Calculated properties

[GGA-PBEsol] PdCuF6 in R-3, Au dopant on a Cu site, 1 in 4: DOS within ~0.4 eV of EF = 0.370 states/eV per atom, spin polarization ratio near the Fermi energy = -74.24 %, total spin magnetic moment of the cell = 4 μ_B, largest on-site spin moment = 0.715 μ_B